[HSE06@PBE] BeHgZn2Te4 (beryllium mercury zinc telluride) [Pm, no. 6], ε_biax = +4.5% in the (001) plane: computed band gap = 1.30 eV
[rev-vdW-DF2] ordered SnTiS0.5Se3.5 [P3m1, no. 156] (remark: doubtful): lattice constant c = 24.18 Å
[rev-vdW-DF2] Ga2BiI (gallium bismuth iodide) [P-6m2, no. 187]: lattice constant a = 3.913 Å, lattice constant c = 20.48 Å, density = 5.813 g/cm³, mean distance to the nearest neighbour = 2.803 Å
[RPBE] Al3NiN (aluminum nickel nitride) [Pm-3m, no. 221], lattice fixed to that of Fe3NiN: density of states within about 0.2 eV of the Fermi level = 0.250 states/eV per atom, largest spin moment on one atom = 0.000 μB
[BKS (force field)] SiO2 [P41212, no. 92], at 6 GPa: enthalpy relative to the I4/mmm structure = -245.8 meV/atom
[GGA-PBE] Ag6GeMoS8 [Pm, no. 6] (remark: doubtful: it includes the strain energy of another functional's geometry): formation energy = -0.23 eV/atom
[r2SCAN meta-GGA] Y2ScGaO6 (yttrium scandium gallium oxide) [R3, no. 146] (remark: doubtful): hole mass (harmonic mean over directions) = 2.078 m_e
[PET-OMAD-S+D3(BJ) (machine-learned potential)] Cu4TiS4 (copper titanium sulfide) [I-42m, no. 121]: volume = 16.0 Å³/atom